Computed values

At the r2SCAN on r2SCAN+rVV10 geometries level, a surface O atom (bonded to 3 Al; 2.4 Å below the surface's top heavy atom; one of 14 alike) of hydroxylated α-Al$_2$O$_3$(0001) surface with 5.1 terminal and 5.1 bridging OH groups per nm² shows a Bader atomic charge q(O) in the electronic ground state of -1.65 e and an O Bader charge (core-hole state, incl. hole charge) of -0.92 e. According to PBEsol on HSE06 geometries, a C vacancy with 3 N in place of 3 Si beside it (charge +3; 3.7 Å into the 4H-SiC from the interface at the Si face (0001) of 4H-SiC; nearest its centre are C at 1.8 Å, N at 2.3 Å and Si at 2.4 Å) in a stack of SiO2 on the polar faces of 4H-SiC (remark: atoms' shifts narrowly missed their lab check; one small model of the interface; includes a wider rearrangement of the stack; atoms move off their sites) has a C 1s ΔBE due to the defect (initial state, single atom, r = 5.2 Å from the defect centre) of 0.84 eV and a C 1s ΔBE due to the defect (initial state, single atom, r = 6.3 Å from the defect centre) of 0.63 eV. At the optB88-vdW//rev-vdW-DF2 level, the reaction WCp2* → W(Cp)* + (Cp)* on W(110) (remark: this method puts whole depositions too far uphill) shows a reaction energy for separately adsorbed reactants and products of 0.01 eV. At the RPBE ΔSCF on r2SCAN+rVV10 geometries level, a surface Ru atom (bonded to 9 Ru, and to Cl of the adsorbate; 1.2 Å below the adsorbate-free surface's top heavy atom; one of 2 alike) beside intact adsorbed HfCp2Cl2 on O(2×2)/Ru(0001) surface with hcp-site O at 1/4 ML coverage (θ = 0.99 nm⁻²) (remark: its lab check passed, but had no case like this) shows an E$_B$(Ru 3d5/2) (E$_F$ = 0, calibrated to one experimental line) of 279.69 eV and a binding energy offset of the ruthenium 3d5/2 photoemission peak from the substrate's own peak of -0.30 eV. At the rev-vdW-DF2 level, surface-bound Ta(CH$_3$O)$_3$ on aluminum-terminated Al$_3$Ta(110) shows a Bader net charge Q$_{ads}$ of -1.43 e, an adsorbate-induced work function change, one adsorbate per 1.4 nm² of -0.90 eV and a largest harmonic frequency of the adsorbed species of 3010 cm^-1. At the r2SCAN meta-GGA level, In$_2$O$_3$ (cubic, Ia-3) with 6.25% Mo occupancy of the In sublattice (1.9×10²¹ cm⁻³) (periodic array of neutral dopants, site beside 6 O, at the undoped r2SCAN lattice, site symmetry -3) (remark: not checked against measurements; another form is close in energy, and other methods may prefer it; dopant states pin the Fermi level, so the carrier count is an estimate) shows a spin–orbit coupling (SOC) contribution to the Fermi level position above the conduction band bottom for rigid-band filling of the pure host to the same electron density of -0.001 eV. According to HSE06 ΔSCF on r2SCAN+rVV10 geometries, a C atom (bonded to 3 H and C; 2.1 Å above the adsorbate-free surface's top heavy atom) of intact adsorbed iPrOH on hydroxylated anatase TiO$_2$(001) at a terminal OH coverage of 4.7 nm⁻² (θ = 0.78 nm⁻²) (remark: not checked against measurements; the real surface's full reconstruction is left out) has a core-level C 1s binding-energy shift (relative to C bonded to 3 H and C in gaseous iPrOH) of -0.01 eV. At the PBE0-D3(BJ)//ωB97X-D3(BJ) level, the gas-phase reaction of CuI with H$_2$ giving the oxidative-addition product CuH$_2$I (remark: the same calculation in ωB97M-V missed its lab check on activation energies) shows an activation enthalpy at 298 K relative to the separated reactants on the triplet surface of 291.8 kJ mol⁻¹. At the r2SCAN+rVV10 on rescaled rev-vdW-DF2 geometries level, subsurface H_i in TiSi$_2$(111) (C54 phase, Si termination) (axes a < b < c, the most weakly bound atom of an adsorbed layer of 10.3 H atoms/nm² (7 per cell), with the others left on the surface, most stable site up to 2.15 Å deep) (remark: the same calculation in rev-vdW-DF2 missed its lab check on pure metals; the clean surface is partly reconstructed; the layer reconstructs the surface, and other reconstructions may be lower) shows a ΔE relative to on-surface H of 0.68 eV. According to r2SCAN+rVV10, Pca2₁ ZrO$_2$ with 6.25% Y on cation sites, compensated by vacancies on 1.56% of O sites (film orientation (001), biaxial strain +1%, alloy model: one Zr$_{30}$Y$_2$O$_{63}$ SQS, domain state: single, tensor axes: 1 = long axis, 3 = P direction from the fluorite reference) (remark: not checked against measurements) has an elastic stiffness C$_{11}$ of 311 GPa, an elastic stiffness C$_{22}$ of 363 GPa, an elastic stiffness C$_{33}$ of 352 GPa, an elastic stiffness C$_{23}$ of 116 GPa, an elastic stiffness C$_{13}$ of 95 GPa and an elastic stiffness C$_{12}$ of 114 GPa. According to B3LYP-D4/C-PCM with no outer waters, SiF$_3$(OH)$_2$⁻ (aq) (trigonal-bipyramidal coordination, total spin 0) has a largest harmonic wavenumber of 3818 cm^-1. At the ωB97M-V//ωB97X-D3(BJ) level, gaseous Ni(CO)3 (name: tricarbonylnickel) (remark: unsure, as CCSD(T) disagrees; the double hybrid and the other functionals disagree) shows an adiabatic ionization energy of 7.57 eV.